DFT (r2SCAN) gives Fe4Rh2GaSi (space group P-4m2) an abs. cross section per particle volume (small sphere in water, 400–700 nm) of 14 μm²/μm³ and an abs. cross section per particle volume (small sphere in water, 700–1350 nm) of 4.9 μm²/μm³.
DFT (r2SCAN) predicts that La₂Pd₆P (space group No. 166) has an abs. cross section per particle volume (small sphere in water, 400–700 nm) of 15 μm²/μm³ and an abs. cross section per particle volume (small sphere in water, 700–1350 nm) of 7.4 μm²/μm³.
r2SCAN+rVV10 predicts that In2Hf3Se6 (space group C2/m) has an abs. cross section per particle volume (small sphere in water, 400–700 nm) of 9.1 μm²/μm³ and an abs. cross section per particle volume (small sphere in water, 700–1350 nm) of 9.6 μm²/μm³.
DFT (r2SCAN) predicts that ordered Hf₂In₀.₅Al₀.₅C (space group No. 187) has an abs. cross section per particle volume (small sphere in water, 400–700 nm) of 15 μm²/μm³ and an abs. cross section per particle volume (small sphere in water, 700–1350 nm) of 5.9 μm²/μm³.
DFT (r2SCAN) gives Mg2PtZn3 (space group R-3m) an abs. cross section per particle volume (small sphere in water, 400–700 nm) of 15 μm²/μm³ and an abs. cross section per particle volume (small sphere in water, 700–1350 nm) of 4.3 μm²/μm³.
DFT (r2SCAN) predicts that Zr₅GaBi₃ (space group No. 193) has an abs. cross section per particle volume (small sphere in water, 400–700 nm) of 14 μm²/μm³ and an abs. cross section per particle volume (small sphere in water, 700–1350 nm) of 4.7 μm²/μm³.
r2SCAN+rVV10 predicts that Cs2OsP2 (space group Ibam) has an abs. cross section per particle volume (small sphere in water, 400–700 nm) of 7.1 μm²/μm³ and an abs. cross section per particle volume (small sphere in water, 700–1350 nm) of 7.6 μm²/μm³.
DFT (r2SCAN) gives CaRh₂Zn₂B (space group No. 123) an abs. cross section per particle volume (small sphere in water, 400–700 nm) of 18 μm²/μm³ and an abs. cross section per particle volume (small sphere in water, 700–1350 nm) of 6.6 μm²/μm³.
DFT (r2SCAN) gives Au4Al (space group P213) an abs. cross section per particle volume (small sphere in water, 400–700 nm) of 16 μm²/μm³ and an abs. cross section per particle volume (small sphere in water, 700–1350 nm) of 3.1 μm²/μm³.
DFT (r2SCAN) gives Sr₂Ag₃AuGa₄ (space group No. 115) an abs. cross section per particle volume (small sphere in water, 400–700 nm) of 30 μm²/μm³ and an abs. cross section per particle volume (small sphere in water, 700–1350 nm) of 3.8 μm²/μm³.
DFT (r2SCAN) predicts that W₃Ga (space group No. 223) has an abs. cross section per particle volume (small sphere in water, 400–700 nm) of 8.6 μm²/μm³ and an abs. cross section per particle volume (small sphere in water, 700–1350 nm) of 4.0 μm²/μm³.
DFT (r2SCAN) gives TiBiSb (space group No. 46) an abs. cross section per particle volume (small sphere in water, 400–700 nm) of 8.0 μm²/μm³ and an abs. cross section per particle volume (small sphere in water, 700–1350 nm) of 2.8 μm²/μm³.
DFT (r2SCAN) predicts that Sr₂MgRh₃As₄ (space group No. 115) has an abs. cross section per particle volume (small sphere in water, 400–700 nm) of 29 μm²/μm³ and an abs. cross section per particle volume (small sphere in water, 700–1350 nm) of 7.5 μm²/μm³.
DFT (r2SCAN) predicts that IrZn₂ (space group No. 123) has an abs. cross section per particle volume (small sphere in water, 400–700 nm) of 39 μm²/μm³ and an abs. cross section per particle volume (small sphere in water, 700–1350 nm) of 5.2 μm²/μm³.
DFT (r2SCAN) gives TaVSi (space group P-62m) an abs. cross section per particle volume (small sphere in water, 400–700 nm) of 11 μm²/μm³ and an abs. cross section per particle volume (small sphere in water, 700–1350 nm) of 2.9 μm²/μm³.
DFT (r2SCAN) predicts that shandite-type Ni₃Tl₂S₂ has an abs. cross section per particle volume (small sphere in water, 400–700 nm) of 17 μm²/μm³ and an abs. cross section per particle volume (small sphere in water, 700–1350 nm) of 7.0 μm²/μm³.
DFT (r2SCAN) gives La₄Pd₃Si (space group No. 25) an abs. cross section per particle volume (small sphere in water, 400–700 nm) of 20 μm²/μm³ and an abs. cross section per particle volume (small sphere in water, 700–1350 nm) of 5.7 μm²/μm³.
DFT (r2SCAN) predicts that Y₂Ir₄AlSi₃ (space group No. 115) has an abs. cross section per particle volume (small sphere in water, 400–700 nm) of 17 μm²/μm³ and an abs. cross section per particle volume (small sphere in water, 700–1350 nm) of 6.4 μm²/μm³.
r2SCAN+U predicts that LaCu₃O₄ (space group No. 223) has an abs. cross section per particle volume (small sphere in water, 400–700 nm) of 4.2 μm²/μm³ and an abs. cross section per particle volume (small sphere in water, 700–1350 nm) of 13 μm²/μm³.
DFT (r2SCAN) gives Mg₆PtCu₂ (space group No. 71) an abs. cross section per particle volume (small sphere in water, 400–700 nm) of 16 μm²/μm³ and an abs. cross section per particle volume (small sphere in water, 700–1350 nm) of 2.4 μm²/μm³.
DFT (r2SCAN) gives Zr10Sn7 (space group P-31m) an abs. cross section per particle volume (small sphere in water, 400–700 nm) of 15 μm²/μm³ and an abs. cross section per particle volume (small sphere in water, 700–1350 nm) of 5.6 μm²/μm³.
DFT (r2SCAN) gives Nb₅CuSn₃ (space group No. 193) an abs. cross section per particle volume (small sphere in water, 400–700 nm) of 14 μm²/μm³ and an abs. cross section per particle volume (small sphere in water, 700–1350 nm) of 5.0 μm²/μm³.
DFT (r2SCAN) gives Mg₅Pd₂Sn₂ (space group No. 64) an abs. cross section per particle volume (small sphere in water, 400–700 nm) of 14 μm²/μm³ and an abs. cross section per particle volume (small sphere in water, 700–1350 nm) of 2.9 μm²/μm³.
DFT (r2SCAN) predicts that ordered In₀.₆Ga₀.₄ (space group No. 15) has an abs. cross section per particle volume (small sphere in water, 400–700 nm) of 5.9 μm²/μm³ and an abs. cross section per particle volume (small sphere in water, 700–1350 nm) of 1.6 μm²/μm³.